First-principles data

With r²SCAN ΔSCF on r²SCAN+rVV10 geometries, we obtain for a C atom (in a molecule with no bond to the surface; bonded to O and Ru; one of 2 alike) of intact adsorbed RuCpEt(CO)2 on a-SiO2 functionalized with OH at 4.1 groups/nm² (θ = 0.69 nm⁻²) (remark: its lab check passed, but had no case like this; one small patch, and a learned potential made the glass; the surface is metastable, as it has a lower form) a core-level C 1s binding energy (from the vacuum level of the adsorbate-free surface, calibrated to one measured line) of 292.21 eV.